Computed values

Crystal & Symmetry & System & Theory & Remark & ΔEf [eV] \\
\hline
InFe₃ & P6₃/mmc, hexagonal & neutral missing In atom, 24-site supercell, μ_In at the In-rich limit & PET-OMat-S (machine-learned potential) & - & 2.38 \\
Cu5Si2S7 & C2 & neutral N interstitial, 28-atom cell, from the pure elements & r²SCAN & - & 2.11 \\
GaIn₇Te₃Se₅ & P3m1, trigonal & neutral Te on the In site (site 2 of 7), 48-atom cell, chemical potentials of the pure elements & rVV10 & - & 1.83 \\
Ag₂Mg₄Ca & P4₂/mnm, tetragonal & neutral missing Ca atom, 28-atom cell, chemical potentials of the pure elements & AM05 & doubtful: it includes the strain energy of another functional's geometry & 2.98 \\
Mn2Cl2BrI & Cm & neutral I vacancy, 24-atom cell, from the pure elements & r²SCAN & doubtful: it includes the strain energy of another functional's geometry & 2.87 \\
TeBr4 & P-1 & neutral Li interstitial, 30-atom cell, Br-rich & PBEsol+D3(BJ) & doubtful: it includes the strain energy of another functional's geometry & -2.10 \\
KPbIrH6 & P3m1 & neutral Pb vacancy, 72-atom cell, from the pure elements & LAK & doubtful: it includes the strain energy of another functional's geometry & 2.71 \\
PtRuCaSi₂ & I-4m2, tetragonal & neutral Ca interstitial, 25-atom cell, chemical potentials of the pure elements & r2SCAN+SOC & - & 5.31 \\